strontium yttrium telluride (SrY6Te8) in Fm-3m by r²SCAN+rVV10 => bulk modulus 57 GPa
thulium rhodium germanide (TmRhGe) in Pnma by DFT-r2SCAN => bulk modulus 136 GPa